According to LDA, tetragonal Hf2Co2In (100) [P4/mbm, #127] (10.6 Å thick film) (remark: doubtful: it includes the strain energy of another functional's geometry) has a surface energy of 2.0 J/m².